First-principles data

crystal; symmetry; system; theory; atomic magnetic moment of cobalt [μB]
cubic OsAl; Pm-3m; Co incorporated on the Al sublattice; PBEsol on r2SCAN geometries; 0.75